First-principles data

Formula & Space group & System & Functional & Remark & Result \\
\hline
free-standing (101) slab of tetragonal (P42/nmc) Hf₀.₅Zr₀.₅O₂ with 6 cation layers & - & indexed with a 3.6 × 3.6 × 5.2 Å unit cell, Hf and Zr alternating plane by plane, unpassivated faces, 2 Ga at Hf sites plus 1 vacant O site per 45 Å² cell, dopants in the outermost cation layer & r²SCAN+rVV10 & this method missed its lab check; the doped film is only metastable; the doped film is only metastable with the dopants in the middle & segregation energy from the film's middle (negative if favorable) -0.662 eV per Ga \\
a single Co adatom on two layers of pseudomorphic W on Mo(110) & - & - & transition-state theory on PBEsol with r²SCAN+rVV10's prefactor & not checked against measurements; functionals disagree on its spin; the added element's arrangement is assumed & rate per path of hopping in the easiest direction (25 °C) 37 s⁻¹; rate per path of hopping in the easiest direction (100 °C) 5600 s⁻¹; rate per path of hopping in the easiest direction (250 °C) 1.7e+06 s⁻¹; rate per path of hopping in the easiest direction (400 °C) 4.2e+07 s⁻¹ \\
substitutional Mg at the Ni site 3.3 Å below the Ni/Si-terminated NiSi(010) surface & - & b < a < c setting & BEEF-vdW on rescaled rev-vdW-DF2 geometries & the same calculation in rev-vdW-DF2 missed its lab check on pure metals & substitution energy (Mg taken from solid Mg, Ni returned to ferromagnetic solid Ni) 2.35 eV; segregation energy (from the like site 5.0 Å deep, negative if this site is favored) -0.09 eV \\
amorphous In-Zn oxide (In:Zn = 1:1) & - & H atom (neighbours Zn at 1.67 Å (which has 3 O), In at 1.93 Å (5 O); nearest O at 2.71 and 2.79 Å) at an O vacancy holding two H (charge 0; as two H on metals; the missing O was bonded to 3 In; nearest metals In at 1.9 Å, In at 2.3 Å, In at 2.4 Å, Zn at 3.2 Å and Zn at 3.3 Å) & r2SCAN & such values missed their lab check, which had only other elements; a learned potential made the glass; includes a lasting rearrangement of the glass & quadrupole coupling C_Q of ²H 0.063 MHz; field-gradient asymmetry η 0.29 \\
regular network Si-O bond near the interface of a-SiO₂ with an a-Al₂O₃ overlayer & - & 0.4 Å into the amorphous Al2O3 from interface 1, total charge 0, reaction: among the atoms of Si-O + a free H atom, a step that breaks Al-O, Al-O and Al-O and forms Al-O and O-H & HSE06 + transition-state theory with a kT/h prefactor & one path at one site in one model; a more direct path may be much lower; not checked against measurements & log10 of the zero-point-corrected forward rate per second (at 125 °C) -9.0; log10 of the zero-point-corrected forward rate per second (at 400 °C) 0.2; log10 of the zero-point-corrected reverse rate per second (at 125 °C) 5.2; log10 of the zero-point-corrected reverse rate per second (at 400 °C) 8.6 \\
diamond-cubic Ge & Fd-3m & Mn on Ge's site, at the measured lattice, charge -2, spin 5/2, about Td symmetry, nucleus: Ge with 3 Ge at 2.43 to 2.44 Å and 1 Mn at 2.46 Å, 2.46 Å from the atom with the most spin, mean of 4 alike & DD-PBE0 on HSE06 geometries & the isotropic part lacks core polarization & isotropic ⁷³Ge hyperfine coupling a 2.40 MHz; axial ⁷³Ge hyperfine coupling b (A∥ = a + 2b) 0.11 MHz \\
carbon substituting for oxygen near the interface of amorphous Al₂O₃ on amorphous In₃GaZn₂O₈ & - & 5.3 Å deep in a-In₃GaZn₂O₈, measured from interface 1 & TASK & one site in one model; the glass itself may hold the carrier; includes a wider rearrangement of the stack; an unsure charge correction; the same calculation in HSE06 missed its lab check & transition level above valence band of amorphous In3GaZn2O8 (+6/+4) 1.93 eV \\
ordered Hf₀.₅Zr₀.₅O₂ & Pc, #7 & (Hᵢ–Al_Zr) defect complex, net spin moment: 0 μB for charge 0, 1 μB for charge -1 & HSE06 & one charge is never the lowest (negative U); the host also self-traps holes; such energies were too low in their lab check & vertical emission energy if radiative (hole capture at charge -1) 4.29 eV \\
amorphous oxide of In and Ga in the atomic ratio 1:5 & - & Ga atom (bonded to 6 O; to 5 O without the defect; 2.57 Å from the defect) at an O vacancy (charge +2; the missing O was bonded to 1 In and 2 Ga; nearest metals In at 1.9 Å, Ga at 2.0 Å, Ga at 2.6 Å, Ga at 2.7 Å and In at 3.3 Å) & r2SCAN & not checked against measurements; a learned potential made the glass; includes a lasting rearrangement of the glass; without the cell's charged background, about 0.2 eV higher per unit of positive charge; with the core hole its sign may differ & initial-state Ga 1s binding-energy shift (relative to its element's mean in the defect-free film) 0.16 eV; initial-state Ga 1s binding-energy shift (relative to the same atom without the defect) 0.02 eV \\
antipolar Pbca HfO₂ (001) slab in vacuum (6 cation layers) & - & indexed on a 10.0 × 5.2 × 5.0 Å cell, clean surfaces, 1 Ti substituting for Hf per 52 Å² cell, dopants in the subsurface cation layer & one-shot HSE06 on r²SCAN+rVV10 orbitals and geometries & the same calculation in r2SCAN+rVV10 missed its lab check & segregation energy from the film's middle (negative if favorable) -0.026 eV per Ti \\
uncoated rutile-phase TiO₂(110) & - & ordered monolayer of the carboxylic acid C13H10O2 (R-COOH → RCOO* + H*, R = biphenyl-4-yl, H* on a surface anion) & rev-vdW-DF2 & this kind of calculation missed its lab check; sensitive to the slab's thickness; at one density or more, not every molecule is bonded to the surface; at one density or more, protons moved, so the layer isn't quite the equation's product & packing density with the lowest energy per molecule (out of 2.61, 3.49 and 5.23) 2.61 molecules/nm² \\
tetragonal Mo₂N (dimolybdenum nitride) & I4₁/amd, #141 & free-standing 1.19 nm thick (001) film, 18 atomic layers, 300 K, current along the more conductive in-plane <100> axis, by projection on atomic spheres & r2SCAN & - & share of the ballistic conductance (layer 7 from the top, Mo) 9.4 %; share of the ballistic conductance (layer 8 from the top, N) 0.9 %; share of the ballistic conductance (layer 9 from the top, Mo) 7.1 % \\
nitrogen vacancy with added hydrogen near the interface of pseudomorphic Al₀.₂₅Ga₀.₇₅N on GaN(0001) & - & 1.0 Å into the Al0.25Ga0.75N from interface 1, the Ga face, (0001), of GaN against Al0.25Ga0.75N & HSE06 & one site in one model; the passivant doesn't stay bonded at the defect; not checked against measurements & binding energy (positive if bound) relative to interstitial H 5.0 Å into the Al0.25Ga0.75N (Fermi level at the VBM of GaN) -0.16 eV; binding energy (positive if bound) relative to interstitial H 5.0 Å into the Al0.25Ga0.75N (Fermi level at mid-gap of GaN) 0.78 eV \\
(1̄11)-oriented monoclinic ZrO₂ after surface hydroxylation (4.5 × 10¹⁴ OH/cm² in bridging sites) & - & C atom (in C4H11N2Zr; bonded to 2 H, N and Zr, and to Zr of the surface) of the adsorbed product of the step O-Zr(NMe2)3* → O-Zr(NMe2)(NMeCH2)* + HNMe2 (earlier: Zr(NMe2)4 binds at O-H and loses NMe2 as HNMe2), surface coverage 0.75 nm⁻² & HSE06 ΔSCF on r²SCAN+rVV10 geometries & its lab check passed, but had no case like this; the product may have lower forms & core-level C 1s binding energy (from the vacuum level of the adsorbate-free surface, calibrated to one measured line) 288.60 eV \\
Si(OSiH₃)(NH₂)₂-NHSiH₃ + H₂F₃⁻ reaction in water (Si–N cleavage, silicon oxynitride cluster model) & - & 3 additional explicit water molecules, 1 M etchant, associative mechanism & ωB97M-V/C-PCM//B3LYP-D4 & this method missed its lab check; the change with temperature is unreliable; probably overstates the barrier, as another protonated group would leave first; ωB97M-V's Si-N barriers are far below those from measured etch rates & log10 of the Eyring rate per bond in s⁻¹ (80 °C, 1 mol/L of etchant) 4.4 \\
interstitial H in amorphous Al-Sn-Zn-O with an Al:Sn:Zn atomic ratio of 1:2:4 & - & - & HSE06 & a learned potential made the glass; not checked against measurements; the RPA puts such levels lower in energy & standard deviation over sites of the transition level (+1/-1, counting only the hydride at -1) 0.25 eV \\
heavily Mg-doped InAlP₂ (P-4m2) with 6.25% substitution on the Al sublattice (6.8×10²⁰ cm⁻³) & - & ordered alloy, neutral dopants in a periodic supercell, undoped r2SCAN lattice parameters, without SOC & TASK on r²SCAN geometries & not checked against measurements & shift of the valence band edge on doping (aligned at the host's cores) 0.046 eV; spectral weight kept by the valence band edge 98 %; share of the valence band edge on Mg 0.2 %; shift of the conduction band edge on doping (aligned at the host's cores) 0.050 eV; spectral weight kept by the conduction band edge 98 %; share of the conduction band edge on Mg 0.2 % \\
the gas-phase dissociative ionization e⁻ + Ni(allyl)(hfac) → Ni(allyl) + hfac⁺ (rearranged) + 2 e⁻ & - & hfac: hexafluoroacetylacetonato & PBE0-D3(BJ)//ωB97X-D3(BJ) & not checked against measurements & thermochemical threshold energy at 0 K 14.88 eV \\
Re & P63/mmc & F migration by the interstitial mechanism, in the fastest direction, along [001] & PBEsol + harmonic transition-state theory on rescaled r²SCAN geometries and vibrations & not checked against measurements; most of the impurity would be trapped at vacancies, so a measured diffusivity would be lower; reaching this path from the most stable site may cost more & log10 of the diffusivity in m²/s (100 °C) -18.0; log10 of the diffusivity in m²/s (400 °C) -12.8; log10 of the diffusivity in m²/s (800 °C) -10.5; activation energy of diffusion (Arrhenius slope at 400 °C) 0.84 eV; log10 of the diffusion prefactor D0 in m²/s (400 °C) -6.5 \\
N₂O on Ru(0001) with 2.9 preadsorbed PF₃ per nm² & - & slab area 1.02 × 10⁻¹⁴ cm² per cell & rev-vdW-DF2 & - & net Bader charge on the adsorbate -1.16 e; work function change on adsorption 0.14 eV; highest harmonic wavenumber of the adsorbate 854 cm-1 \\
In-Ga-Zn oxide (amorphous, 4:1:1 metal atomic ratio) & - & O atom (bonded to 3 In and 1 Zn; to 3 In without the defect; 2.84 Å from the defect) at an O vacancy with one H 4.1 Å away (charge -1; as H on metal; the missing O was bonded to 3 In and 1 Ga; the metals nearest to the vacant site are In at 1.6 Å, In at 1.7 Å, In at 2.5 Å, In at 3.3 Å and In at 3.4 Å) & r2SCAN & not checked against measurements; a learned potential made the glass; it may ionize in a larger cell; metals trap two of the electrons, and in HSE06 such forms are almost never as stable as charge +1; without the cell's charged background, about 0.2 eV higher per unit of positive charge; with the core hole its sign may differ & initial-state O 1s binding-energy shift (relative to its element's mean in the defect-free film) -0.31 eV; initial-state O 1s binding-energy shift (relative to the same atom without the defect) 0.38 eV \\
monoclinic hafnium dioxide & - & (Hᵢ–W_Hf) defect complex, spin-1/2 center with charge 0 and roughly C1 symmetry & HSE06 & - & net spin on all the H atoms 0.00 electrons; net spin on all the Hf atoms 0.03 electrons; net spin on all the O atoms 0.19 electrons; net spin on all the W atoms 0.78 electrons \\
O vacancy with added H near the interface of Al₂O₃ on cation-terminated In₀.₅Ga₀.₅As(001) & - & 0.1 Å into the In₀.₅Ga₀.₅As from interface 1, its upper cation-terminated (001) face against Al₂O₃ & r2SCAN & one site in one model; shallow levels aren't counted; the passivant doesn't stay bonded at the defect & stable charge across the gap of In0.5Ga0.5As 1 e \\
tetragonal MoSi₂ (molybdenum disilicide) & I4/mmm, #139 & point defect Oᵢ, in equilibrium with H₂O and H₂ at 1 bar each, compound phases excluded & r²SCAN+rVV10 on rescaled r²SCAN geometries & not checked against measurements & log10 of the solubility in O atoms per host atom (100 °C) -48.0; log10 of the solubility in O atoms per host atom (400 °C) -27.6; log10 of the solubility in O atoms per host atom (800 °C) -18.0 \\
interstitial O in amorphous In-Ga-Zn-O with an In:Ga:Zn atomic ratio of 2:1:1 & - & where the defect of charge 0 is a peroxide species, first O coordinated to Ga at 2.05 Å and In at 2.49 and 2.60 Å, second to In at 2.15 and 2.21 Å & HISS & a learned potential made the glass; not checked against measurements, and a related check on crystals missed; a single hole may be bound too weakly; one site in one model; a lower form of another sort isn't counted & transition level below conduction band (-1/-2) 2.06 eV; transition level above valence band (-1/-2) 1.17 eV \\
In-Ga-Zn oxide (amorphous, 2:3:1 metal atomic ratio) & - & O atom (neighbours Ga at 1.88 Å (which has 4 O), Ga at 1.88 Å (4 O), Ga at 1.89 Å (5 O)), defect-free, melt-quenched sample 3 & LAK ΔSCF on r²SCAN geometries & not checked against measurements; a learned potential made the glass & core-level O 1s binding-energy shift (relative to its element's mean in the defect-free film) 0.66 eV \\
interstitial carbon near the 4H-SiC(11̄00)/SiO₂ interface & - & amorphous SiO₂ side of interface 2, depth 5.1 Å, bound to 1 O and 1 Si in the +2 charge state, 1 O and 2 Si in the -2 state & HSE06 & one site in one model; this method missed its lab check & isotropic C-13 hyperfine coupling of the atom with the most spin (charge state +1) 239.8 MHz \\
rhombohedral lanthanum aluminum oxide & - & point defect Co_Al, net spin moment: 3 μB for charge -1, 2 μB for charge -2 & r2SCAN & such values missed their lab check & relaxation energy (charge -1, from the geometry of charge -2) 0.81 eV; Huang Rhys factor (charge -1, from the geometry of charge -2) 19; effective phonon energy (charge -1, along the -1/-2 configuration coordinate) 32 meV; relaxation energy (charge -2, from the geometry of charge -1) 0.75 eV; Huang Rhys factor (charge -2, from the geometry of charge -1) 18; effective phonon energy (charge -2, along the -1/-2 configuration coordinate) 31 meV \\
amorphous oxide of In and Zn in the atomic ratio 1:3 & - & In atom (bonded to 4 O and 1 H; to 5 O without the defect; 2.02 Å from the defect) at an O vacancy holding one H (charge +1; as H on metal; the missing O was bonded to 1 In and 3 Zn; nearest metals Zn at 1.8 Å, In at 2.1 Å, Zn at 2.5 Å, Zn at 2.6 Å and Zn at 2.9 Å) & r2SCAN & not checked against measurements; a learned potential made the glass; without the cell's charged background, about 0.2 eV higher per unit of positive charge; with the core hole its sign may differ & initial-state In 1s binding-energy shift (relative to its element's mean in the defect-free film) 0.12 eV; initial-state In 1s binding-energy shift (relative to the same atom without the defect) 0.45 eV \\
pristine Pt(111) & - & S atom (bonded to H and C, and to Pt of the surface) of intact adsorbed EtSH, surface coverage 0.94 nm⁻² & r²SCAN ΔSCF on r²SCAN+rVV10 geometries & not checked against measurements & core-level S 2p3/2 binding-energy shift (relative to S bonded to H and C in gaseous EtSH, after adding the adsorbate-free surface's work function) 0.10 eV; initial-state part of the S 2p3/2 shift (relative to S bonded to H and C in gaseous EtSH, after adding the adsorbate-free surface's work function) 3.28 eV; final-state (screening) part of the S 2p3/2 shift (relative to S bonded to H and C in gaseous EtSH, after adding the adsorbate-free surface's work function) -3.18 eV \\
ZB indium(III) phosphide & - & (v_In–N_P) defect complex, charge -2, spin 1/2, about Cs symmetry, nucleus: P with 4 In at 2.56 to 2.58 Å, 4.04 Å from the atom with the most spin & DD-PBE0 on HSE06 geometries & the isotropic part lacks core polarization & isotropic ³¹P hyperfine coupling a 28.3 MHz; axial ³¹P hyperfine coupling b (A∥ = a + 2b) 15.9 MHz \\
cubic strontium titanium oxide & - & point defect Ba_Sr, using elemental reference phases for the atomic chemical potentials & rev-vdW-DF2 with HSE06 band edges & not checked against measurements & formation energy with Fermi level in mid gap 0.25 eV; most stable charge with Fermi level in mid gap 0.00 e \\